First-principles data

Crystal; Symmetry; System; Functional; Remark; Result
TaMoReSe6; -; 2D form; DFT (LDA); -; ionization energy 5.38 eV
La2Rh2Zn; C2/c; (001) surface, film thickness 3.8 Å; DFT-HSE06; -; calculated band gap 0.00 eV
Ba5Al5Si; P-6m2; Sr substituting for Ba (5-fold site), 1 in 15; DFT-HSE06; doubtful: it includes the strain energy of another functional's geometry; substitution energy -0.01 eV
CaLa2In9; P4/mmm; neutral In vacancy (site 3 of 4), 24-atom cell, from the pure elements; DFT-HSE06; doubtful: it includes the strain energy of another functional's geometry; defect formation energy 1.20 eV